DFT results

## Si(110), with one H on each top Si atom, etch step (*Si)(*SiH)2Si(OH) + H2O(g) + H2O(g) → (*Si)(*SiH)Si(OH)2 + *SiH2 + H2O(g) (H2O breaking the Si-Si chain bond, with a second H2O as the proton's relay), 1.25 nm² cell
r2SCAN+rVV10 results
remark: not checked against measurements
total adsorption energy of the two co-adsorbed reactants (negative for exothermic adsorption): -0.87 eV
relative energy of the separated products (separated reactants = 0): 0.10 eV
E(adsorbed products) − E(separated reactants): -0.11 eV
energy required to desorb the volatile reaction product: 0.22 eV

## trimethylsilylated α-cristobalite SiO2(101) with 2.4 OSiMe3 and 2.4 OH per nm², etch step (*O)Si(CH3)3 + HF(g) + HF(g) → *OH + HF(g) + SiF(CH3)3(g) (HF breaking the last Si-O back bond, with a second HF as the proton's relay), surface unit cell of 1.63 nm²
ωB97M-V//r2SCAN+rVV10 with a CCSD(T) cluster correction results
remark: not checked against measurements
total adsorption energy of both molecules before reaction, negative if bound: -1.17 eV
ΔE_r from isolated reactants to desorbed products: -0.28 eV
reaction energy to the adsorbed products, referenced to the separated reactants, excluding desorption: -1.05 eV
total desorption energy of both gaseous products: 0.77 eV

## β-Si3N4(0001) with NH2 and NH coverages of 6.0 and 6.0 nm⁻², etch step (*N)2(*NH)TiF + HF(g) + H2O(g) → (*N)2TiF2···*NH2 + H2O(g) (HF adding across the Ti-N back bond (to *NH), with H2O as the proton's relay; Ti in place of the reacting Si atom), 1.50 nm² supercell
HSE06-D3(BJ)//r2SCAN+rVV10 results
remark: not checked against measurements
total adsorption energy of the two co-adsorbed reactants (negative for exothermic adsorption): -1.24 eV
relative energy of the separated products (separated reactants = 0): -0.85 eV
E(adsorbed products) − E(separated reactants): -1.15 eV
energy required to desorb the volatile reaction product: 0.30 eV